When a Zn atom (with a share of the trapped electrons; neighbours O at 1.93, 1.94 and 2.03 Å; nearest metal In at 2.64 Å; 1.99 Å from the defect) at an O vacancy holding one H (charge -1; as H on metal; the missing O was bonded to 1 In, 1 Ga and 1 Zn; nearest metals In at 2.0 Å, Zn at 2.0 Å, Ga at 2.0 Å, Ga at 3.0 Å and Zn at 3.7 Å) in low-density a-InGaZnO4 (ρ = 4.75 g/cm³) is calculated with DFT (r2SCAN) (remark: a learned potential made the glass; it may ionize in a larger cell; metals trap two of the electrons, and in HSE06 such forms are almost never as stable as charge +1), the additional s electron count in the atom's sphere compared with its defect-free value is 0.05.